Calculated properties

According to rev-vdW-DF2, the band of the Si-O stretch of OH bonded to Si (mixed with the motion of the slab's own bonds; bend of OH bonded to Si; one mode per cell) at the reacting site after the step O-H* + Si2Cl6 → O-Si(SiCl3)Cl2* + HCl (SiCl3 = trichlorosilyl) on amorphous SiO2 with 4.1 OH per nm² (1.5 nm² cell) (remark: not checked against measurements; one small patch, and a learned potential made the glass; the product may have lower forms; less sure, as it couples to atoms that were held) has an infrared intensity (per cell, field normal to the surface) of 0.6 km/mol.
At the GGA-PBEsol level, the band of the Si-P stretch of PH2 bonded to Si (mixed with the skeletal bend at Si bonded to C, P and two Si; skeletal bend at CH bonded to three Si; one mode per cell) at the reacting site after the step PH3(g) → PH2* + H* (at the two atoms of one dimer (bare Si and bare C)) on clean 2×1-reconstructed Si(001) surface (2.4 nm² surface cell) (remark: not checked against measurements; the product may have lower forms; less sure, as it couples to atoms that were held; rough, from few k-points) shows an infrared intensity (per cell, summed over both in-plane directions) of 34 km/mol.